MACE-MPA-0 (machine-learned potential) predicts that Al substituting for Ge (site 2 of 2) in Ge2ZrTiO6 (R3m) (1 in 6) has a substitution energy of -1.00 eV.

hybrid DFT (HSE06) predicts that trigonal Ru3Co2Ni(11-20) surface (#156) (t_film = 7.9 Å) has a computed band gap of 0.00 eV.

DFT (r2SCAN) predicts that orthorhombic PtNi4CuAl4(010) surface (#38) (t_film = 5.7 Å) has a density of states within about 0.2 eV of the Fermi level of 0.576 states/eV per atom.

DFT (r2SCAN) predicts that orthorhombic Hf5Ga2Sb (#69) has a density of states within about 0.4 eV of the Fermi level of 0.917 states/eV per atom.

rMS-RPBEl gives the (11-20) surface of Y3C (R-3m) (3.5 Å film) a density of states within about 0.2 eV of the Fermi level of 0.879 states/eV per atom.

DFT (r2SCAN) gives zirconium-site titanium in orthorhombic Hf2ZrRhAu2Al3 (#38) (sublattice concentration 1/4) a lattice constant a of 4.095 Å, a lattice constant b of 11.61 Å, a lattice constant c of 6.691 Å, a mean distance from the doped site to its 11 nearest neighbours of 2.980 Å and a change in volume per atom of -0.785 %.

DFT (LDA) predicts that neutral hydrogen in an interstitial position in tetragonal K4OBr2 (#139) (pure-element reservoirs, 35-atom supercell) (remark: doubtful: it includes the strain energy of another functional's geometry) has a defect formation energy of -0.53 eV.

hybrid DFT (HSE06) predicts that the (100) surface of BaBiS2F (P4/nmm) (4.2 Å film) has an electron affinity of 4.11 eV.

PBEsol+DMFT predicts that monoclinic Ta3Mo (#11) has a largest lasting moment of a d shell in the paramagnet of 0.066 μB, a largest instantaneous moment of a d shell of 1.713 μB and a mass enhancement of the quasiparticles of 1.018.

EAM (force field) gives L12 TaCo3(311) surface (#221) (t_film = 6.5 Å) a surface energy of 2.40 J/m².

DFT (r2SCAN) gives tetragonal Mg4Ag3In (#123) a lattice constant a of 4.676 Å and a lattice constant c of 6.971 Å.

DFT (PBEsol) gives a film, in (100) orientation, of SrCuZnGe2 (≈9-Å-thick layer with the outermost Zn substituted by In, indices in the ordered crystal's lattice basis) a work function of 3.84 eV.